DFT results

formula	case	method	remark	initial-state Bader charge of F (no core hole) [e]	atoms-in-molecules (AIM) charge on F with the core vacancy present and its charge counted [e]	Bader electron gain ΔN of the adsorbate in response to core ionization (overestimates the transferred charge)
(2×2)-O/Ru(0001) (0.25 ML, hcp hollow)	F atom (in CF; bonded to C) of reacted CF2 (split into CF (on Ru) and F (on Ru)), surface coverage 0.99 nm⁻²	r2SCAN on r2SCAN+rVV10 geometries	other products may be lower	-0.63	0.02	0.80